Computed values

ωB97X-D3(BJ) run on gaseous MoBr3⁻, quintet, anion of: molybdenum tribromide finished: shortest Mo–Br bond length (central atom to ligand) = 2.482 Å, longest Mo–Br distance from the central atom to a ligand = 2.531 Å, smallest Br–Mo–Br bond angle = 106 deg, largest Br–Mo–Br bond angle = 148 deg